Calculated properties

## gas-phase reaction Ga(tBu)3 + HF → Ga(tBu)2F + isobutane
CCSD(T)//PBE0-D3(BJ) results
remark: not checked against measurements; the barrier from the reactants' complex may be much higher
H_TS − ΣH(separated reactants) at 298 K, one step: 17.2 kJ/mol

## surface decomposition of MoO2Br2* to MoO2Br* + Br* on the Si termination of tetragonal-phase MoSi2(112)
rev-vdW-DF2 results
remark: this method missed its lab check
activation barrier relative to the adsorbed reactant: 0.11 eV
TS energy vs. gas-phase reactant: -2.93 eV

## one NH3 molecule on free-standing nanoporous graphene (a C10 unit of two fused rings removed, 8 edge atoms each passivated by one H)
transition-state theory on HSE06-D3(BJ) on r2SCAN+rVV10 geometries results
remark: not checked against measurements; rough, by a factor of ten or more; no tunnelling
log10 k (through-sheet barrier-crossing rate k in s⁻¹ per opening, from gas at 1 bar, 25 °C): 1.3
log10 k (through-sheet barrier-crossing rate k in s⁻¹ per opening, from gas at 1 bar, 400 °C): 4.0

## AlN in the wurtzite structure with 25% Mg and 25% Zr cation substitution and sequential dopant filling of adjacent basal planes, single-domain configuration, supercell of Al24Mg12Zr12N48, σ_ij = 0 for all components
DFT (PBEsol) results
remark: not checked against measurements
piezoelectric coefficient e33: 1.62 C/m²
piezoelectric coefficient e31: -0.53 C/m²
piezoelectric coefficient e15: -0.46 C/m²
e31,f: -1.40 C/m²

## cubic Y2O3 (space group Ia-3), atom: Y with 6 O at 2.25 to 2.33 Å
r2SCAN ΔSCF results
remark: such values missed their lab check
Y 3d core-level shift with respect to the site-averaged pristine bulk value: -0.03 eV

## oxidative addition reaction Ru(CH2CHCH2)2 + H2 → RuH2(CH2CHCH2)2 in the gas phase
ωB97M-V//ωB97X-D3(BJ) results
remark: this method missed its lab check on transition metals' reaction enthalpies
enthalpy of reaction at 298 K: -92.4 kJ/mol
free enthalpy of reaction Δ_rG at 100 °C and 1 bar: -43.5 kJ/mol
free enthalpy of reaction Δ_rG at 200 °C and 1 bar: -29.8 kJ/mol
free enthalpy of reaction Δ_rG at 300 °C and 1 bar: -16.0 kJ/mol
free enthalpy of reaction Δ_rG at 400 °C and 1 bar: -2.1 kJ/mol

## one Co atom adsorbed on 6% biaxially tensile-strained free-standing pristine monolayer 1H-WSe2
RPBE on r2SCAN+rVV10 geometries results
remark: not checked against measurements; may not be converged; assumes that the spin changes freely
through-plane migration barrier across the sheet from the deepest site: 1.06 eV

## titanium disilicide (TiSi2) (space group No. 70), Ag dissolved, chemical-potential range limited by precipitation of the pure elements or by vacancies forming spontaneously, without other compounds as competing phases
r2SCAN meta-GGA results
remark: not checked against measurements
Q_int (equilibrium, Ti-rich, from the most stable site): 3.19 eV
Q_int (equilibrium, Si-rich, from the most stable site): 2.66 eV